Calculations on a free-standing (101)-oriented anatase TiO2 film (I41/amd, 4 cation layers thick) (2×1 surface cell, 1 × (3 oxygen atoms replaced by 2 nitrogen atoms) on each face per 39 Å² cell) with HSE06 on r2SCAN+rVV10 geometries (remark: not checked against measurements; these methods wrongly put other TiO2 phases below rutile) yield an energy relative to the bulk rutile (P42/mnm) phase and free NH3 and H2O at 0 K of 675.5 meV per cation and an energy of the crystal that it was cut from relative to the bulk rutile (P42/mnm) phase of -91.7 meV per cation.